- bare TiN(100) versus amorphous SiO2 with 4.1 OH per nm², initial uptake of bis(tert-butylimido)bis(dimethylamido)molybdenum after the inhibitor 3-hexyne (100 Pa; a layer with a one-molecule gap in each cell wherever it stays), precursor at 10 Pa: transition-state theory on rev-vdW-DF2//r²SCAN+rVV10 (no better than guessing on published processes) (remark: this method missed its lab check on sticking probabilities; first steps on ideal surfaces, not a film's selectivity; one patch of a glass that a learned potential made; the limits are for a further step that takes 1 s or no time; the slab has a lower form; this approach missed its lab check on selectivity; uptake on SiO2 may be too high; uptake on TiN(100) is rough) lower limit of log10 of the uptake rate on TiN(100) over that on SiO2 (350 °C) -23.1, upper limit of log10 of the uptake rate on TiN(100) over that on SiO2 (350 °C) -17.4